First-principles data

Si₂N₂O (amorphous, surface groups per nm²: 1.7 NH₂, 3.4 OH, 3.4 NH), etch step (*NH)2(*O)SiF + HF(g) → (*NH)(*O)SiF2 + *NH2 (HF breaking the Si-N back bond), cleaving the 1.71 Å bond of the Si initially bound to F, O, N and N at 1.59, 1.64, 1.69 and 1.71 Å, respectively, 1.18 nm² slab cell / HSE06-D3(BJ)//r2SCAN+rVV10 (remark: not checked against measurements; one patch of a glass that a learned potential made; one site of one small amorphous model; the surface is metastable, as it has a lower form) / adsorption energy before reaction (negative if bound) -0.91 eV
bare Rh(111), reaction W(CO)6 → W(CO)5* + CO* (dissociative adsorption), 0.99 nm² cell / r2SCAN+rVV10 (remark: not checked against measurements; r2SCAN+rVV10's magnetism here may be an artefact) / adsorption energy before reaction (negative if bound) -3.34 eV / reaction energy (from the separated reactants to the product) -4.29 eV
amorphous SiO₂ with a free OH density of 1.4 nm⁻², etch step (*O)3Si(OH) + HF(g) → (*O)3SiF + H2O(g) (HF replacing OH), Si site with initial Si-O bond lengths of 1.62, 1.64, 1.64 and 1.66 Å, cleavage of the 1.62 Å bond, 1.45 nm² surface cell / HSE06-D3(BJ)//r2SCAN+rVV10 with a ωB97M-V cluster correction (remark: not checked against measurements; one patch of a glass that a learned potential made; one site of one small amorphous model; the surface is metastable, as it has a lower form) / adsorption energy before reaction (negative if bound) -0.57 eV
Cl:Si(001)-2×1, reaction P(SiH3)3(g) + Cl* → P(SiH3)2* + SiH3Cl(g) (exchange with a surface group; the two bonds swap partners) at a surface Si atom, lateral cell size 2.36 nm² / RPBE//r2SCAN+rVV10 (remark: not checked against measurements) / adsorption energy before reaction (negative if bound) 0.21 eV / reaction energy (from the separated reactants to the separated products) 0.70 eV / reaction energy (from the separated reactants to the adsorbed products, before desorption) 2.25 eV
otherwise H-covered Ge(001)-2×1, reaction GaCl3(g) → GaCl2* + Cl* (dissociative adsorption; GaCl2 goes to the Sn atom and Cl to the Ge atom) at the two atoms of one dimer (bare Ge and bare Sn), 2.56 nm² cell / HSE06-D3(BJ)//r2SCAN+rVV10 (remark: not checked against measurements) / adsorption energy before reaction (negative if bound) -2.13 eV / reaction energy (from the separated reactants to the product, at the best site found) -2.16 eV
bare AlAs(110), reaction Ga(C2H5)3(g) → Ga(C2H5)2* + C2H5* (dissociative adsorption; Ga(C2H5)2 goes to the As atom and C2H5 to the Al atom) at two bonded surface atoms (bare Al and bare As), lateral cell area of 1.36 nm² / rev-vdW-DF2//r2SCAN+rVV10 (remark: not checked against measurements) / adsorption energy before reaction (negative if bound) -1.33 eV / reaction energy (from the separated reactants to the product) -1.70 eV
hydroxylated hexagonal La₂O₃(0001) (10.0 OH nm⁻²), reaction O-TiCl3* + H2O → O-TiCl2(OH)* + HCl (co-reactant's ligand exchange; following O-H* + TiCl4 → O-TiCl3* + HCl; the grafted Ti is bonded to one O and two OH of the surface), lateral cell area of 1.20 nm² / RPBE//r2SCAN+rVV10 (remark: not checked against measurements) / adsorption energy before reaction (negative if bound) -0.43 eV / reaction energy (from the separated reactants to the separated products) 0.46 eV / reaction energy (from the separated reactants to the adsorbed products, before desorption) 0.37 eV / desorption energy of the gaseous product 0.09 eV
hydroxyl-terminated β-Ga₂O₃(010), 5.8 terminal OH and 5.8 bridging OH per nm², reaction O-InMe(dmp)* + H2O → O-In(OH)(dmp)* + CH4 (co-reactant's ligand exchange; following O-H* + InMe2(dmp) → O-InMe(dmp)* + CH4; the grafted In is bonded to two OH of the surface; dmp = 3-dimethylaminopropyl), lateral cell area of 1.37 nm² / r2SCAN+rVV10 (remark: not checked against measurements) / adsorption energy before reaction (negative if bound) -0.91 eV / reaction energy (from the separated reactants to the separated products) -0.83 eV / reaction energy (from the separated reactants to the separated products, at the best site found) -1.91 eV / reaction energy (from the separated reactants to the adsorbed products, before desorption) -1.05 eV / desorption energy of the gaseous product 0.22 eV
hydroxylated α-phase Al₂O₃(0001) at 15.3 bridging OH per nm², reaction O-H* + SiH3Cl → O-SiH3* + HCl (first ligand exchange), lateral cell size 1.37 nm² / RPBE//r2SCAN+rVV10 (remark: not checked against measurements) / adsorption energy before reaction (negative if bound) 0.13 eV / reaction energy (from the separated reactants to the separated products) 0.51 eV / reaction energy (from the separated reactants to the separated products, at the best site found) 0.28 eV
clean Ge(001)-(2×1), reaction SbH3(g) → SbH2* + H* (dissociative adsorption) at the two atoms of one dimer (bare Ge and bare Ge), lateral cell area of 2.56 nm² / HSE06-D3(BJ)//r2SCAN+rVV10 (remark: not checked against measurements) / adsorption energy before reaction (negative if bound) -1.01 eV / reaction energy (from the separated reactants to the product) -2.09 eV
clean monoclinic ZrO₂(001) surface, etch step CH3F(g) → CH3 (on 1 O) + F (on 2 Zr) (CH3F breaking its C-F bond), 1.07 nm² slab model / RPBE//r2SCAN+rVV10 (remark: not checked against measurements; the surface is metastable, as it has a lower form) / adsorption energy before reaction (negative if bound) -0.08 eV / reaction energy (from the separated reactants to the product) -1.59 eV
otherwise H-covered Ge0.875Sn0.125(001)-2×1, strained to the lattice of Ge (−1.9%), reaction SiH2Cl2(g) → SiH2Cl* + Cl* (dissociative adsorption) at the two atoms of one dimer (bare Ge and bare Ge), 2.56 nm² cell / HSE06-D3(BJ)//r2SCAN+rVV10 (remark: not checked against measurements; one random arrangement of the alloy) / adsorption energy before reaction (negative if bound) -0.61 eV / reaction energy (from the separated reactants to the product) -1.75 eV
ScF₃(100) surface at a six-coordinate site, ligand transfer F* + AlCl(CH3)2 → Cl* + AlF(CH3)2, which hands Cl to a top Sc atom (originally bonded to 6 F), A = 1.62 nm² per surface cell / ωB97M-V//r2SCAN+rVV10 (remark: not checked against measurements) / adsorption energy before reaction (negative if bound) -2.33 eV / reaction energy (from the separated reactants to the separated products) -0.23 eV / reaction energy (from the separated reactants to the adsorbed products, before desorption) -2.77 eV / desorption energy of the gaseous product 2.54 eV
LiF(100), ligand transfer F* + Zn(acac)2 → acac* + ZnF(acac), which hands acac to a top Li atom (originally bonded to 5 F), 1.18 nm² cell / r2SCAN+rVV10 (remark: not checked against measurements; crowded by its periodic images) / adsorption energy before reaction (negative if bound) -1.26 eV
pristine anatase TiO₂(101), reaction Ti(OiPr)4 → Ti(OiPr)3* + OiPr* (dissociative adsorption), lateral cell area of 1.16 nm² / ωB97M-V//r2SCAN+rVV10 (remark: not checked against measurements) / adsorption energy before reaction (negative if bound) -2.72 eV / reaction energy (from the separated reactants to the product) -2.88 eV / reaction energy (from the separated reactants to the product, at the best site found) -3.22 eV
hydroxylated wurtzite ZnO(0001) with 5.6 bridging OH/nm², reaction O-GaCl2* + H2O → O-GaCl(OH)* + HCl (co-reactant's ligand exchange; following O-H* + GaCl3 → O-GaCl2* + HCl; the grafted Ga is bonded to one O and one OH of the surface), lateral cell area of 1.08 nm² / HSE06-D3(BJ)//r2SCAN+rVV10 (remark: not checked against measurements; the polar slab has an unscreened field; the reference surface relaxed to a lower form) / adsorption energy before reaction (negative if bound) -1.18 eV / reaction energy (from the separated reactants to the separated products) 2.00 eV / reaction energy (from the separated reactants to the separated products, at the best site found) 0.63 eV